compound	space group	system	method	remark	result
α-Ta₅Si₃	-	single gallium impurity atom	r²SCAN	it replaces Si	enthalpy of solution at saturation -0.09 eV; volume change ΔV 2.3 Å³ per solute atom
CoCu₂Al₇	P4/mnc, #128	single silicon impurity atom	r²SCAN	it replaces Al	enthalpy of solution at saturation 0.47 eV; volume change ΔV -2.9 Å³ per solute atom
Pt2Si	I4/mmm	dilute Bi solute	r²SCAN	it replaces Si	enthalpy of solution at saturation 1.93 eV; volume change ΔV 16.7 Å³ per solute atom
CaRu2Ge2	I4/mmm	dilute Sb solute	r²SCAN	it replaces Ge	enthalpy of solution at saturation 0.37 eV; volume change ΔV 7.2 Å³ per solute atom
D022 TiAl3	I4/mmm	dilute Ru solute	r²SCAN	it replaces Ti	enthalpy of solution at saturation 0.69 eV; volume change ΔV -7.1 Å³ per solute atom
ZrCu₄Ag	F-43m, #216	single vanadium impurity atom	r²SCAN	it replaces Ag	enthalpy of solution at saturation 0.18 eV; volume change ΔV 0.3 Å³ per solute atom; magnetic moment m of the solute 2.6 μ_B
Y₅In₂Bi₂	Cmce, #64	single silicon impurity atom	r2SCAN+rVV10	it replaces In	enthalpy of solution at saturation 0.25 eV; volume change ΔV -10.8 Å³ per solute atom
tetragonal YC₂	I4/mmm, #139	dilute O-on-C substitution	r²SCAN	-	enthalpy of solution at saturation 3.24 eV; volume change ΔV -0.3 Å³ per solute atom; vacancy–solute binding energy at the most strongly binding neighbor site 3.04 eV